DFT results

compound	system	functional	DOS within ~0.4 eV of EF [states/eV per atom]
rock-salt lanthanum arsenide	neutral As vacancy, 54 atoms per supercell	PBEsol	0.219